Computed values

Formula	Space group	Functional	Remark	Relative energy vs. the P42/mnm polymorph [meV per atom]
wurtzite ZnO	-	SevenNet-0+D3(BJ) (machine-learned potential)	-	-37.25
Ta	Im-3m, #229	revPBE	doubtful: it includes the strain energy of another functional's geometry	7.23